Simulation summary

Task: estimate the transition-state theory with Eckart tunneling on ωB97M-V//ωB97X-D3(BJ) result for the oxygen-transfer redox reaction IrCl(CO)₂(g) + N₂O(g) → IrOCl(CO)₂(g) + N₂(g) (remark: this method missed its lab check on rates; part of the path wasn't followed, so the barrier may be higher; needs a change of spin, so may be far slower; strong spin-orbit coupling is left out; a far lower saddle may exist).
Answer: log10 of the reaction probability per collision (100 °C, singlet path, high-pressure limit) -15.9, log10 of the reaction probability per collision (200 °C, singlet path, high-pressure limit) -13.3, log10 of the reaction probability per collision (300 °C, singlet path, high-pressure limit) -11.6 and log10 of the reaction probability per collision (400 °C, singlet path, high-pressure limit) -10.4

Task: estimate the r²SCAN result for the (100) surface of FeAl [Pm-3m] (17.0 Å slab, cut between atomic planes 1.42 Å apart, with Fe outermost on one side and Al on the other, reconstructed in a cell of 5.68 × 5.68 Å) (remark: a lower, probably false magnetic state was set aside).
Answer: work function (on the side cut with Fe outermost) 4.87 eV and work function (on the side cut with Al outermost) 3.15 eV

Q: What does PBEsol on HSE06 geometries give for Sc on Hf's site next to Ti on Hf's site in HfO2 [Pca21] (charge 0, spin 1/2, about C1 symmetry, nucleus: Sc with 7 O at 2.05 to 2.38 Å, part of the defect, 2.38 Å from the atom with the most spin) (remark: transition-metal guests' couplings missed their lab check; a lower, rearranged state exists; the electron may be partly the host's own)?
A: The isotropic ⁴⁵Sc hyperfine coupling a is -5.00 MHz and the axial ⁴⁵Sc hyperfine coupling b (A∥ = a + 2b) is 0.83 MHz.

Q: What does rev-vdW-DF2//r2SCAN+rVV10 give for the reaction Ni* + PF3(g) → Ni(PF3)(g) at the added Ni atom (originally bonded to 3 Ni) on Ni(111) (one adatom) (1.30 nm² cell) (remark: not checked against measurements)?
A: The overall reaction energy per atom removed is 1.64 eV.

Task: estimate the r2SCAN with a full core hole result for an O atom (of a hydroxyl; neighbours In at 2.18 Å (which has 6 O), In at 2.23 Å (5 O), In at 2.32 Å (5 O); H at 0.998 Å; 1.0 Å from the defect) at interstitial H (charge +1; as a hydroxyl; nearest metals In at 2.6 Å, Ga at 2.7 Å, In at 2.7 Å, In at 2.9 Å and In at 3.0 Å) in amorphous phase of In-Ga-Zn-O with 3:1:1 cation stoichiometry (remark: such values missed their lab check; a learned potential made the glass).
Answer: shift of the onset of the O K-edge absorption (relative to the same atom without the defect) 2.00 eV and shift of the centroid of the O K-edge absorption (relative to the same atom without the defect) 0.90 eV

Task: estimate the PBEsol ΔSCF on HSE06 geometries result for an O atom (bonded to 1 Si at 1.62 Å and 2 Hf at 2.21 to 2.30 Å; 2.2 Å from the defect's centre; 5.3 Å into the amorphous HfSiO4 from the interface) at an O vacancy (charge 0; 5.7 Å into the amorphous HfSiO4 from the interface) in a stack of Si(001) with an overlayer of HfSiO₄ (remark: atoms' shifts narrowly missed their lab check; one small model of the interface).
Answer: core-level O 1s binding-energy shift (relative to the same atom without the defect) 0.05 eV, initial-state part of the O 1s shift (relative to the same atom without the defect) 0.21 eV and final-state (screening) part of the O 1s shift (relative to the same atom without the defect) -0.16 eV

Q: What does TASK on r2SCAN geometries give for α-Ga₂O₃ in space group R-3c with F on 1.04% of its O sites, N(F) = 6.5×10²⁰ cm⁻³ (periodic array of neutral dopants, at the undoped r2SCAN lattice, no spin-orbit coupling) (remark: the same calculation in HSE06 missed its lab check)?
A: The Fermi level above the valence band edge is 5.351 eV, the optical effective mass of the electrons is 0.387 m_e and the unscreened plasma energy is 1.52 eV.

Q: What does binary-encounter-Bethe (BEB) theory on G0W0 levels//ωB97X-D3(BJ) give for gaseous Mo(allyl) (name: (allyl)molybdenum) (remark: not checked against measurements)?
A: The total electron-impact ionization cross section at 8 eV is 0.650 Å², the total electron-impact ionization cross section at 10 eV is 2.11 Å², the total electron-impact ionization cross section at 12 eV is 3.77 Å², the total electron-impact ionization cross section at 15 eV is 6.25 Å², the total electron-impact ionization cross section at 20 eV is 9.85 Å² and the total electron-impact ionization cross section at 30 eV is 14.2 Å².

Q: What does r2SCAN+rVV10 give for the band of the antisymmetric C-H stretch of CH3 bonded to Si (6 modes per cell) at the reacting site after the step SiMe3(NMe2) → SiMe3* + NMe2* on bare Cu(110) surface (1.1 nm² cell) (remark: the product may have lower forms)?
A: The mean length of the stretching bonds is 1.095 Å and the Cartesian force constant between the bond's two atoms (along the bond) is 29.7 eV/Å².

Task: estimate the r²SCAN result for vacancy-mediated Zr diffusion on the B sublattice in cubic AsB [F-43m] (path: the lowest for long-range travel, charge -2) (remark: a rival form or path lies close; not checked against measurements).
Answer: migration barrier at a hydrostatic volume change of -1.5% 2.832 eV, migration barrier at a hydrostatic volume change of +1.5% 2.850 eV, migration barrier at -2% biaxial strain in the (001) plane in the most favourable orientation 2.542 eV, migration barrier at -1% strain under uniaxial stress along [110] in the most favourable orientation 2.806 eV and migration barrier at +1% strain under uniaxial stress along [110] in the most favourable orientation 2.741 eV

Task: estimate the LAK on r2SCAN geometries result for an O atom (bonded to 2 Ga and 1 Zn; 3.04 Å from the defect) at an O vacancy with one H 2.9 Å away (charge -1; as H on metal; the missing O was bonded to 3 Ga; the metals nearest to the vacant site are Ga at 1.6 Å, Ga at 1.6 Å, Ga at 2.1 Å, Ga at 3.4 Å and Ga at 3.4 Å) in gallium zinc oxide (amorphous, 5 Ga per 1 Zn) (remark: such values missed their lab check; a learned potential made the glass; metals trap two of the electrons).
Answer: quadrupole coupling C_Q of ¹⁷O 3.97 MHz

Task: estimate the one-shot HSE06 on r2SCAN+rVV10 orbitals and geometries result for an unsupported (-111) nanosheet comprising 6 cationic layers of m-ZrO₂ (P21/c) (2×1 cell, bare, doped with 2 Y for Zr and 1 O vacancy per 89 Å² cell, dopants in the second cation layer) (remark: the same calculation in r2SCAN+rVV10 missed its lab check; includes a move of the O vacancy to the surface).
Answer: segregation energy from the film's middle (negative if favorable) -0.288 eV per Y